Calculated properties

crystal, symmetry, case, functional, remark, result
rutile TiO2 with 1 Bi for Ti and 1 Ta for Ti in 16 formula units, -, "lowest arrangement found, stress-free, space group P1", HSE06 on r²SCAN+rVV10 geometries, not checked against measurements; the rutile cell can't hold a distortion that may lower it, theoretical band gap 2.35 eV
Ru(0001) (clean surface), -, "C atom (bonded to 2 H, N and C; one of 2 alike) of intact adsorbed HNEt2, adsorbate coverage of 0.99 per nm²", r²SCAN ΔSCF on r²SCAN+rVV10 geometries, not checked against measurements, "core-level C 1s binding-energy shift (relative to C bonded to 2 H, N and C in gaseous HNEt2, after adding the adsorbate-free surface's work function) -0.60 eV; initial-state part of the C 1s shift (relative to C bonded to 2 H, N and C in gaseous HNEt2, after adding the adsorbate-free surface's work function) 1.89 eV; final-state (screening) part of the C 1s shift (relative to C bonded to 2 H, N and C in gaseous HNEt2, after adding the adsorbate-free surface's work function) -2.49 eV"
monoclinic (P21/c) ZrO2 with Ge on 3.12% of the cation sites and Ce on 3.12% of the cation sites, -, "stress-free, one quasi-random Zr30GeCeO64 cell", LDA, not checked against measurements, mean optical permittivity 5.34
Ir, Fm-3m, "randomly placed Mo atoms on Ir sites, 2.9 per 100 lattice sites", PBEsol, -, shortest distance from Mo to the nearest Mo 2.79 Å; shortest distance from Mo to the nearest Ir 2.65 Å; shortest distance from Ir to the nearest Ir 2.67 Å